Simulation summary

NiAs2O4 (P42/mbc), at 300 K / r2SCAN+U / cubic forces at classical thermal displacements percent of harmonic 15 / four phonon percent of heat carrying phonons scattering 11 / tunnelling percent of conductivity 5